Computed values

When a (0001)-oriented Rh$_3$V surface [P6$_3$/mmc] (thickness t = 12.8 Å) is calculated with HSE (remark: doubtful: it includes the strain energy of another functional's geometry), the surface energy per unit area is 2.58 J m⁻².

We ran MACE-MPA-0 (machine-learned potential) on silver at the copper position in Al$_2$CuPt$_2$FeTi$_2$ [P$\bar{4}$m2] (on 1 of 4 sublattice sites) and found that its substitutional energy is 0.63 eV.

We ran HSE on a neutral hydrogen interstitial defect in In$_6$NAs$_5$ [Cm] (supercell size: 36 atoms, reference: pure elements) (remark: doubtful: it includes the strain energy of another functional's geometry) and found that its defect formation enthalpy ΔH$_f$ is 0.09 eV.

We ran HSE on a (010)-oriented YbH$_2$O$_2$Cl surface [P2$_1$/m] (thickness t = 5.3 Å) (remark: 4f levels left out) and found that its ionization energy is 8.30 eV.